Simulation summary

With DFT (PBE), we obtain for Sn3Sb5 (P4mm, no. 99) a ρ of 6.586 g/cc, an average nearest-neighbour interatomic distance of 2.916 Å, an a of 6.102 Å, a cell length c of 6.534 Å and a mean Sn-site bond distance (CN = 6) of 3.145 Å. With DFT (PBEsol), we obtain for Fe3Sb (Pm-3m, no. 221) a ρ of 9.013 g/cc, an average nearest-neighbour interatomic distance of 2.661 Å, an a of 3.763 Å and a mean Fe-site bond distance (CN = 12) of 2.661 Å. Calculations on Cr2PI (P3m1, no. 156) with rev-vdW-DF2 yield a ρ of 5.454 g/cc, an average nearest-neighbour interatomic distance of 2.383 Å, an a of 3.617 Å, a cell length c of 7.038 Å and an average Cr-site bond length (first coordination sphere) of 2.338 Å. As measured, ScAlO3 (perovskite, Pnma) has a density of 4.28 g/cm³. Calculations on ScAlO3 (Imma, no. 74) with DFT (PBEsol) yield a ρ of 4.198 g/cc, an average nearest-neighbour interatomic distance of 1.915 Å, an a of 5.122 Å, a lattice constant b of 7.407 Å, a cell length c of 5.002 Å and a minimum nearest-neighbour distance for Al of 1.864 Å. With DFT (PBE), we obtain for Pb3ZrHf2O9 (Cmm2, no. 35) a ρ of 9.116 g/cc, an average nearest-neighbour interatomic distance of 2.154 Å, an a of 5.885 Å, a lattice constant b of 17.65 Å, a cell length c of 4.257 Å and an average Hf-site bond length (first coordination sphere) of 2.007 Å. Experiment gives HfSiO4 (hafnon, zircon type, I41/amd) a density of 7 g/cm³. Calculations on HfSiO4 (P-4m2, no. 115) with DFT (PBEsol) yield a ρ of 7.596 g/cc, an average nearest-neighbour interatomic distance of 1.879 Å, an a of 3.315 Å, a cell length c of 5.384 Å and a mean Si-site bond distance (CN = 4) of 1.820 Å. Calculations on PdPtSbAs (P3m1, no. 156) with DFT (PBE) yield a ρ of 10.47 g/cc, an average nearest-neighbour interatomic distance of 2.691 Å, an a of 4.029 Å, a cell length c of 5.620 Å and a mean As-site bond distance (CN = 6) of 2.700 Å. With DFT (PBEsol), we obtain for SbGa2AlN4 (P-42m, no. 111) a ρ of 5.581 g/cc, an average nearest-neighbour interatomic distance of 1.978 Å, an a of 4.695 Å, a cell length c of 4.646 Å and a mean Sb-site bond distance (CN = 4) of 2.215 Å. Calculations on Zr2CTe (P6_3/mmc, no. 194) with r2SCAN meta-GGA yield a ρ of 7.326 g/cc, an average nearest-neighbour interatomic distance of 2.520 Å, an a of 3.564 Å, a cell length c of 13.28 Å and a mean Te-site bond distance (CN = 6) of 2.971 Å. Calculations on SbB2N3 (C2/m, no. 12) with DFT (PBEsol) (remark: doubtful) yield a ρ of 3.857 g/cc and an a of 13.84 Å. Calculations on Ba4Sb3 (I-43d) with DFT (PBEsol) yield a ρ of 5.445 g/cc, an average nearest-neighbour interatomic distance of 3.479 Å, an a of 10.37 Å and a mean Sb-site bond distance (CN = 8) of 3.592 Å. With r2SCAN meta-GGA, we obtain for CdPbSSe (Pmm2, no. 25) a ρ of 5.576 g/cc, an average nearest-neighbour interatomic distance of 2.667 Å, an a of 4.340 Å, a lattice constant b of 4.560 Å, a cell length c of 6.481 Å and a mean Pb-site bond distance (CN = 4) of 2.894 Å. With rev-vdW-DF2, we obtain for ZrSi7C4Ge4 (P3m1, no. 156) a ρ of 4.277 g/cc, an average nearest-neighbour interatomic distance of 2.140 Å, an a of 3.050 Å, a cell length c of 30.18 Å and a mean Zr-site bond distance (CN = 10) of 2.963 Å. With rev-vdW-DF2, we obtain for PbSiCSn (P3m1) a ρ of 7.416 g/cc, an average nearest-neighbour interatomic distance of 2.347 Å, an a of 3.254 Å, a cell length c of 26.82 Å and an average Pb-site bond length (first coordination sphere) of 3.320 Å. Calculations on Pb3SnSe4 (Cmmm, no. 65) with DFT (PBEsol) yield a ρ of 7.870 g/cc, an average nearest-neighbour interatomic distance of 3.014 Å, an a of 8.582 Å, a lattice constant b of 12.12 Å, a cell length c of 4.284 Å and a mean Se-site bond distance (CN = 6) of 3.032 Å. In the lab, LuPO4 (I41/amd) shows a density of 6.53 g/cm³ and a = 6.79, c = 5.956 Å (zircon, 298 K, powder XRD Rietveld). With DFT (PBEsol), we obtain for zircon-type LuPO4 (I4_1/amd, no. 141) a ρ of 6.524 g/cc, an average nearest-neighbour interatomic distance of 1.665 Å, an a of 6.795 Å, a cell length c of 5.951 Å and a mean Lu-site bond distance (CN = 8) of 2.295 Å. Calculations on CaIn2ZrO6 (R32) with r2SCAN meta-GGA yield a ρ of 5.809 g/cc, an average nearest-neighbour interatomic distance of 2.070 Å, an a of 5.726 Å, a cell length c of 13.80 Å and a mean Ca-site bond distance (CN = 3) of 2.224 Å. Calculations on ordered NbTiSe2.5Te1.5 (Pm, no. 6) with r²SCAN+D3(BJ) yield a ρ of 6.057 g/cc, an average nearest-neighbour interatomic distance of 2.625 Å, an a of 6.169 Å, a lattice constant b of 3.565 Å, a cell length c of 13.20 Å and a conventional unit-cell parameter β of 90.17 deg. Calculations on WRu2 (Fd-3m) with DFT (PBE) yield a ρ of 14.27 g/cc, an average nearest-neighbour interatomic distance of 2.658 Å, an a of 7.109 Å and a mean W-site bond distance (CN = 16) of 2.980 Å. With DFT (PBE), we obtain for Mn3Cu2O5 (R-3m, no. 166) a ρ of 5.952 g/cc, an average nearest-neighbour interatomic distance of 2.132 Å, an a of 3.095 Å, a cell length c of 37.53 Å and a mean Cu-site bond distance (CN = 6) of 2.261 Å. Calculations on ScY3O6 (P-3m1) with DFT (PBE) yield a ρ of 4.550 g/cc, an average nearest-neighbour interatomic distance of 2.211 Å, an a of 3.659 Å, a cell length c of 12.83 Å and an average Y-site bond length (first coordination sphere) of 2.235 Å. With DFT (PBE), we obtain for BaPbSn2O6 (Amm2, no. 38) a ρ of 7.831 g/cc, an average nearest-neighbour interatomic distance of 2.183 Å, an a of 8.297 Å, a lattice constant b of 5.867 Å, a cell length c of 5.906 Å and a mean Ba-site bond distance (CN = 12) of 2.945 Å. Calculations on InBNAs (R3m, no. 160) with DFT (PBEsol) yield a ρ of 6.031 g/cc, an average nearest-neighbour interatomic distance of 1.833 Å, an a of 3.451 Å, a cell length c of 17.19 Å and a mean As-site bond distance (CN = 3) of 2.134 Å. With DFT (PBE), we obtain for V2Te3 (R-3) a ρ of 6.441 g/cc, an average nearest-neighbour interatomic distance of 2.752 Å, an a of 6.849 Å, a cell length c of 18.45 Å and a mean V-site bond distance (CN = 6) of 2.762 Å.